First-principles data

NbTa₂(213̄0) surface [P3̄m1] by r2SCAN => specific surface energy 2.63 J/m^2
Al₁₇Ge₆O₄₀As [Pm], spin polarization neglected by r2SCAN => ρ_calc 3.69 g/cm^3, cohesive energy of the solid 5.90 eV per atom